First-principles data

trigonal Hg$_6$SeTe$_5$ in P3m1, trigonal, +3.6% [1-100]/[0001] shear strain / DFT (LDA) / strain energy: 1.638 meV/atom / τ$_{shear}$: 0.442 GPa
GeHf5N8 in F-43m / DFT-PBEsol / isotropic shear modulus μ (Hill approximation): 108.5 GPa / polycrystalline Young's modulus (Hill): 280.9 GPa / elastic stiffness coefficient c$_{11}$: 355.7 GPa / elastic stiffness coefficient c$_{12}$: 163.7 GPa / elastic stiffness coefficient c$_{44}$: 117.7 GPa